DFT results

* [Ce(C3H2O4)3(H2O)2]³⁻ trianion in the aqueous phase, distorted square antiprismatic, doublet, ligand bound by 6 carboxyl O; ligand, in any protonation state: malonate: ωB97M-V/SMD//B3LYP-D4 with no outer waters minimum Wiberg bond order between Ce and a carboxyl O of the ligand 0.27, WBI_max for Ce–O(carboxyl) 0.43, min. Ce–O(aqua) Wiberg bond order (WBO) 0.24, maximum cerium–water bond order (Wiberg) 0.27